| compound | space group | system | functional | remark | result |
|---|---|---|---|---|---|
| Hf0.5Zr0.5O2:Ga,Ta (12.5 and 12.5 cat%, respectively) in the monoclinic P21/c phase | - | zero stress, one Hf12Zr12Ga4Ta4O64 special quasirandom structure (SQS) | LDA | not checked against measurements | orientationally averaged ε∞ 5.22 |
| otherwise hydrogen-covered silicon (110) surface | - | reaction GeH3CH3(g) → GeH2CH3* + H* (dissociative adsorption) at two bonded surface atoms (bare Si and bare Si), in-plane supercell area 1.25 nm² | r2SCAN+rVV10 | this method missed its lab check on barriers | activation energy from the adsorbed state 0.42 eV; ΔETS with reactants at infinite separation as reference -0.15 eV; barrier for the reverse reaction 2.32 eV; effective energy barrier (largest climb from any state to any later state on the path) 0.42 eV |
| SiCl2I2 adsorbed on Si-terminated ZrSi2(021) (axes c < a < b) | - | - | rev-vdW-DF2 | this method missed its lab check | adsorption energy, with more negative values meaning stronger binding -0.77 eV; ΔE_form (ref. HCl(g), SiH4(g), HI(g), H2(g)) -3.64 eV |
| tetragonal Al2Hf3 | P4_2/mnm, no. 136 | - | rev-vdW-DF2 | - | enthalpy of formation -0.33 eV atom⁻¹ |
| (01-12) face of α-AlF3 after addition of one AlF3 formula unit | - | reaction Al* + 3 F* + H(Me2amd)(g) → AlF2(Me2amd)(g) + HF(g) (Me2amd = N,N'-dimethylacetamidinate) at the added Al atom (originally bonded to 5 F), 1.92 nm² slab cell | HSE06-D3(BJ)//r2SCAN+rVV10 | r2SCAN+rVV10 missed its lab check on which materials etch | energy of the overall reaction per atom removed 2.71 eV |
| free-standing Hf0.5Zr0.5O2 slab (parent phase: polar orthorhombic Pca21, orientation: (001), cation layers: 6) | - | polar axis c, Hf and Zr in alternate planes, 1×2 cell, with 2 × (OH⁻ added on the positive face and H⁺ added on the negative face), doped with 1 La for Hf and 1 interstitial H per 53 Å² cell, dopants in the outermost cation layer at the polarization's negative face | LDA on r2SCAN+rVV10 geometries | not checked against measurements; sensitive to the arrangement of H | vacuum-level step change ΔΔE_vac (doped minus undoped, positive minus negative side of the polarisation) 0.48 eV |
| a-InGaZnO (In:Ga:Zn = 2:1:1) | - | metal atom (of those within 4 Å) whose 1s level changes most at interstitial H (charge +1) | r2SCAN ΔSCF | not checked against measurements; a learned potential made the glass; without the cell's charged background, about 0.2 eV higher per unit of positive charge | Ga 2p BE shift vs. the defect-free film's Ga mean (average of 4 Ga sites) 0.26 eV; Ga 2p BE shift vs. the defect-free film's Ga mean (lowest of 4 Ga sites) 0.07 eV; Ga 2p chemical shift with respect to the average Ga 2p binding energy in the defect-free film, highest of 4 sites where that atom is gallium 0.51 eV |
| bare Ru(0001) | - | Cl atom (bonded to Si) of intact adsorbed SiCl2, coverage 0.99 per nm² | RPBE ΔSCF on r2SCAN+rVV10 geometries | its lab check passed, but had no case like this; at best metastable, as a reacted form is lower | Cl 2p3/2 BE (vs. EF, one-point calibration to experiment) 198.77 eV |
| CO2 adsorbed on the CO-precovered (4.3 nm⁻²), Al/Ni-terminated NiAl(110) surface | - | slab cell with a surface area of 0.94 nm² | optB88-vdW//rev-vdW-DF2 | the same calculation in rev-vdW-DF2 missed its lab check on clean surfaces | adsorption energy, with more negative values meaning stronger binding -0.79 eV; adsorption energy difference from the bare surface (positive if weaker) -0.05 eV |
| InGaZnO4 in the amorphous phase | - | In atom (neighbours O at 2.03, 2.13, 2.17 and 2.21 Å; H at 1.78 Å; nearest metal Zn at 3.01 Å; 1.78 Å from the defect) at an O vacancy holding one H (charge +1; as H on metal; the missing O was bonded to 3 In; nearest metals In at 2.0 Å, In at 2.1 Å, In at 2.3 Å, Zn at 3.1 Å and In at 3.1 Å) | LAK on r2SCAN geometries | such values missed their lab check, which had only other elements; a learned potential made the glass | ¹¹⁵In nuclear quadrupole coupling constant (C_Q) 392 MHz; EFG tensor asymmetry 0.83 |
| O-vacancy defect with NH added, near the a-SiO2/a-InGaZnO4 heterointerface | - | z = 3.3 Å into amorphous InGaZnO4, with z = 0 at interface 1 | r²SCAN | one site in one model; includes a wider rearrangement of the stack; a lower structure may be missing; not checked against measurements | energy needed to detach the bound NH as a free radical when the Fermi level lies at the conduction band minimum (CBM) of amorphous InGaZnO4 3.12 eV |
| ScSi | Cmcm | 0.2 at.% excess Si | r2SCAN + dilute-defect thermodynamics | this method missed its lab check on diffusion in compounds; a lower path may exist | apparent activation energy of b-axis diffusion at 300 °C, Si vacancy mechanism, formation plus migration 7.67 eV; Ea = E_f + Em for diffusion along [010] mediated by Si antisite-vacancy pairs at 300 °C, effective value 2.45 eV; Q_eff for b-axis diffusion via divacancies at 300 °C, E_f + Em 5.48 eV; Q_eff for Si interstitial-mediated diffusion, ∥ b, 300 °C (E_f + Em) 3.65 eV |
| gaseous Cu(acac)(CNMe)⁺ | - | doublet, cation of: (acetylacetonato)(methyl isocyanide)copper | ωB97X-D3(BJ) | - | shortest center-to-ligand Cu-O distance 1.804 Å; max. central atom-ligand distance d(Cu-O) 1.869 Å; Cu–C distance (center to ligand) 1.975 Å; smallest C–Cu–O valence angle 103 degrees; ∠(C–Cu–O)_max 159 degrees; bond angle ∠(O–Cu–O) 98 degrees |
| aqueous conversion of [Ce(C6H4O2)(OH)(H2O)4] (distorted pentagonal bipyramidal, doublet, ligand bound by 2 phenolic O) to [Ce(C6H4O2)(OH)(H2O)3] (trigonal prismatic, doublet, ligand bound by 2 phenolic O) | - | balanced by liquid water; ligand, in any protonation state: catecholate | LC-ωPBE-D3(BJ)/SMD//B3LYP-D4 with no outer waters | not checked against measurements | standard-state Gibbs free energy change (25 °C) -7.7 kJ mol⁻¹ |
| bare (100) face of TiN | - | reaction GaMe3 → GaMe2* + Me* (GaMe3 = trimethylgallium), in-plane cell area 1.16 nm² | r2SCAN+rVV10 | the saddle may be that of another motion | Bader charge of the reacting Ga atom at the transition state 1.23 e; Bader charge of the reacting C atom at the transition state -0.40 e |
| clean (001) surface of C54-type TiSi2 | - | MoO2Cl2 adsorbed on a full inhibitor layer of acetic acid (bound by AcOH → C2H3O2* + H*; 3.2 per nm²), less one molecule per cell,, 10 Pa gas pressure, 1.57 nm² cell | transition-state theory on optB88-vdW//r2SCAN+rVV10 | not checked against measurements; its electronic state is in doubt; the slab has a lower form; with estimated vibrations | log10 of the fractional coverage of physisorbed or chemisorbed intact molecules in equilibrium with the gas at 400 °C, not counting reactions 0.0 |